First-principles data

rev-vdW-DF2 predicts that Mo substituting for one Si atom at a depth of 1.6 Å in Ni/Si-terminated NiSi(010) (lattice parameters b < a < c) (remark: a host atom moved far off its site; metastable, as a structure with a displaced host atom lies lower) has a Mo height above the topmost atoms of the clean surface of -1.34 Å, a distance of Mo from the ideal lattice position of 0.67 Å, a shortest d(Mo–Ni) of 2.38 Å, a shortest d(Mo–Si) of 2.40 Å, a q_Bader(Mo) of 0.37 e and a maximum displacement of the host atoms of 1.50 Å.